DFT results

| Crystal | Space group | Theory | Mean atomic volume [A^3/atom] |
|---|---|---|---|
| LaPt4Zn | F-43m, cubic | optB88-vdW | 19.0 |
| CuAuAg4 | C2/m, monoclinic | EAM (force field) | 16.2 |
| SrTaIr2Al | I-4m2 | PET-MAD-S 1.6 (machine-learned potential) | 20.2 |
| Ba2MgZnAl | Cm | r2SCAN+SOC | 32.4 |